{"formula": "MnIr₂Al₄ (0001)", "sg": "R-3m, no. 166", "case": "6.7 Å slab", "xc": "PBEsol", "WF [eV]": 4.10}
{"formula": "Ta2AlC MAX phase", "sg": "P63/mmc", "case": "neutral B interstitial, 32-atom cell, from the pure elements", "xc": "LDA", "remark": "doubtful: it includes the strain energy of another functional's geometry", "ΔEf [eV]": 1.86}
{"formula": "K₂MnHgCl₆", "sg": "P-1, no. 2", "case": "I-for-Cl substitution (site 2 of 3), 1 in every 18 substituted", "xc": "r2SCAN", "remark": "not the ground state", "cell length a [Å]": 7.148, "b-axis length [Å]": 7.365, "lattice constant c [Å]": 7.064, "⟨dNN⟩ (dopant site, 2-fold coordination) [Å]": 2.848, "volumetric strain based on volume per atom [%]": 3.736}
{"formula": "La₂AlSi (010)", "sg": "Pmc2₁, no. 26", "case": "18.2 Å slab", "xc": "rev-vdW-DF2", "remark": "doubtful: it includes the strain energy of another functional's geometry", "specific surface energy [J/m^2]": 1.23}
{"formula": "AsP5", "case": "sheet", "xc": "LAK", "remark": "doubtful", "E_vac − E_CBM [eV]": 4.00}
{"formula": "Si₃C (11-20)", "sg": "P-6m2, no. 187", "case": "6.8 Å slab", "xc": "r2SCAN", "specific surface energy [J/m^2]": 0.48}
{"formula": "MnCo₅Zn₂ (100)", "sg": "I4/mmm, no. 139", "case": "4.0 Å slab", "xc": "PBEsol+DMFT", "largest local d moment surviving at long times in the paramagnet [μB]": 3.892, "largest unscreened (instantaneous) d-shell local moment [μB]": 3.979}
{"formula": "Mg₆Pt₅Au", "sg": "P2/m, no. 10", "case": "Ca-for-Mg substitution (next to 2 Au, 4 Mg and 6 Pt), 1 in every 12 substituted", "xc": "HSE06", "energy of substitution [eV]": 0.85}